DFT results

| Compound | Method | Remark | Result |
|---|---|---|---|
| dissociation step *Si(CH₃)₂ → *SiCH₃ + *CH₃ on the (110) facet of Mo | harmonic transition-state theory on rev-vdW-DF2 | this method missed its lab check on barriers | log₁₀ of the forward rate constant kf (s⁻¹) at 200 °C 10.5; log₁₀ of the forward rate constant kf (s⁻¹) at 300 °C 10.9; log₁₀ of the forward rate constant kf (s⁻¹) at 400 °C 11.2; log10 of the reverse rate constant in s⁻¹ at 300 °C, per site at unit coverages 2.7 |
| cyclo[C(C(CH)(CH₃))CCHC(CH₃)(O)CHCH](ads) + O(ads) → cyclo[C(C(C)(CH₃))CCHC(CH₃)(O)CHCH](ads) + OH(ads) on Ru(101̄1) | harmonic transition-state theory on r²SCAN+rVV10//rev-vdW-DF2 | the same calculation in rev-vdW-DF2 missed its lab check on barriers | log10 of the forward rate coefficient in s⁻¹ per surface site at 200 °C, for unit coverages of the reactants -4.5; log10 of the forward rate coefficient in s⁻¹ per surface site at 300 °C, for unit coverages of the reactants -1.4; log10 of the forward rate coefficient in s⁻¹ per surface site at 400 °C, for unit coverages of the reactants 0.9; log10 of the reverse rate constant in s⁻¹ at 300 °C, per site at unit coverages 0.9 |